Computed values

Experimentally, SiC (3C, F-43m) has a smallest direct gap of 6.0 eV (298 K). At the LAK level, SiC in #186 shows a theoretical Eg (direct) of 3.982 eV.